| Formula | Space group | Method | Volume [Å3/atom] |
|---|---|---|---|
| PbAg2S2 | P-3m1 | DFT-LDA | 20.6 |